Simulation summary

1. ZrN (space group Fm-3m), Ar trapped at a vacancy of N, Ar next to 6 Zr and 12 N: r²SCAN shortest Ar-Zr distance 2.58 Å, shortest Ar-N distance 3.24 Å, distance of Ar from the nearest ideal N site (a vacated one) 0.00 Å
2. cubic GaP, interstitial H atom (H(i)), overall spin moment 0 μB when the defect charge is +1, 1 μB when it is 0, metastable arrangement when it is 0: r²SCAN (remark: one charge is never the lowest (negative U); this method missed its lab check) transition level above valence band (+1/0) 1.39 eV, transition level below conduction band (+1/0) 0.45 eV